Calculated properties

* NaTlUBr6 (sodium thallium uranium bromide) [P-31c]: hybrid DFT (HSE06) calculated band gap 2.82 eV